the gas-phase dissociation Ti(NMe2)2(OH)⁺ → Ti(NMe2)2 + OH⁺
functional: ωB97M-V//ωB97X-D3(BJ)
remark: not checked against measurements
ΔE of dissociation at 0 K: 12.10 eV

formation of the Cl⁺ fragment ion from gaseous SnHCl3⁺ by neutral loss of SnHCl2
functional: ωB97M-V//ωB97X-D3(BJ)
remark: not checked against measurements
ΔE of dissociation at 0 K: 5.76 eV

gas-phase dissociation AlMeBr2⁺ → AlMeBr + Br⁺
functional: ωB97M-V//ωB97X-D3(BJ)
remark: not checked against measurements
ΔE of dissociation at 0 K: 6.08 eV

dissociation of gas-phase Mn(OAc)⁻ into Mn and OAc⁻
functional: ωB97M-V//ωB97X-D3(BJ)
remark: not checked against measurements
ΔE of dissociation at 0 K: 1.24 eV

gas-phase dissociation Mo(NtBu)2H2⁺ → Mo(NtBu)2H + H⁺
functional: ωB97M-V//ωB97X-D3(BJ)
remark: not checked against measurements
ΔE of dissociation at 0 K: 8.27 eV

gas-phase bond cleavage in S(O)H⁻ yielding SH + O⁻
functional: ωB97M-V//ωB97X-D3(BJ)
remark: not checked against measurements
ΔE of dissociation at 0 K: 3.98 eV

gas-phase dissociation ZrCpBr⁺ → ZrBr⁺ + Cp
functional: ωB97M-V//ωB97X-D3(BJ)
remark: not checked against measurements
ΔE of dissociation at 0 K: 5.26 eV

the gas-phase dissociation BCl(PH3)⁻ (rearranged) → BCl⁻ + PH3
functional: ωB97M-V//ωB97X-D3(BJ)
remark: not checked against measurements
ΔE of dissociation at 0 K: 3.13 eV

gas-phase dissociation HfCl3(acac)⁻ → HfCl3⁻ + acac, acac: acetylacetonato
functional: ωB97M-V//ωB97X-D3(BJ)
remark: not checked against measurements
ΔE of dissociation at 0 K: 5.91 eV

gas-phase dissociation WOF4(OMe2)⁻ → WOF4⁻ + Me2O
functional: ωB97M-V//ωB97X-D3(BJ)
remark: not checked against measurements
ΔE of dissociation at 0 K: 0.35 eV

gas-phase dissociation Ga(OH2)⁻ (in loosely held pieces) → Ga⁻ + H2O
functional: ωB97M-V//ωB97X-D3(BJ)
remark: not checked against measurements; an atom's spin-orbit lowering may be too small
ΔE of dissociation at 0 K: 0.36 eV

gas-phase dissociation SeMe(NHMe)⁺ → SeMe⁺ + NHMe
functional: ωB97M-V//ωB97X-D3(BJ)
remark: not checked against measurements
ΔE of dissociation at 0 K: 3.51 eV

gas-phase bond cleavage in ClO2⁻ yielding ClO + O⁻
functional: ωB97M-V//ωB97X-D3(BJ)
remark: not checked against measurements
ΔE of dissociation at 0 K: 3.08 eV

the gas-phase dissociation Y(OMe)3⁻ → Y(OMe)2 + OCH3⁻
functional: ωB97M-V//ωB97X-D3(BJ)
remark: not checked against measurements
ΔE of dissociation at 0 K: 3.61 eV

the gas-phase dissociation SiMe3(OH)⁺ → SiMe3 + OH⁺
functional: ωB97M-V//ωB97X-D3(BJ)
remark: not checked against measurements
ΔE of dissociation at 0 K: 9.28 eV

gas-phase bond cleavage in MoBr(CO)2⁻ yielding Mo(CO)2 + Br⁻
functional: ωB97M-V//ωB97X-D3(BJ)
remark: not checked against measurements; a ground state's spin is unsure
ΔE of dissociation at 0 K: 2.90 eV

dissociation of gas-phase Li(OAc)⁻ into Li and OAc⁻
functional: ωB97M-V//ωB97X-D3(BJ)
remark: not checked against measurements; more diffuse functions might bind the anion more
ΔE of dissociation at 0 K: 2.04 eV

rearranged MoCl5(NH2)⁺ → MoCl4(NH2) + Cl⁺ (gas phase)
functional: ωB97M-V//ωB97X-D3(BJ)
remark: not checked against measurements
ΔE of dissociation at 0 K: 5.39 eV

gas-phase dissociation GeH(NMe2)2⁻ → Ge(NMe2)2 + H⁻
functional: ωB97M-V//ωB97X-D3(BJ)
remark: not checked against measurements
ΔE of dissociation at 0 K: 2.20 eV

gas-phase dissociation MeNO2⁻ → CH2NO2 + H⁻, parent molecule: nitromethane
functional: ωB97M-V//ωB97X-D3(BJ)
remark: not checked against measurements
ΔE of dissociation at 0 K: 3.77 eV

gas-phase dissociation AlCl2(OSiH3)⁺ → AlCl2 + SiH3O⁺ (rearranged)
functional: ωB97M-V//ωB97X-D3(BJ)
remark: not checked against measurements
ΔE of dissociation at 0 K: 1.14 eV

gas-phase dissociation TiMeF2⁻ → TiMeF⁻ + F
functional: ωB97M-V//ωB97X-D3(BJ)
remark: not checked against measurements; a ground state's spin is unsure
ΔE of dissociation at 0 K: 6.53 eV

the gas-phase dissociation SiMe3(acac)⁻ → SiMe3⁻ + acac, acac: acetylacetonato
functional: ωB97M-V//ωB97X-D3(BJ)
remark: not checked against measurements
ΔE of dissociation at 0 K: 3.63 eV

gas-phase dissociation Cu(NMe2)2⁻ → Cu(NMe2)⁻ + NMe2
functional: ωB97M-V//ωB97X-D3(BJ)
remark: not checked against measurements; the double hybrid and the other functionals disagree
ΔE of dissociation at 0 K: 3.29 eV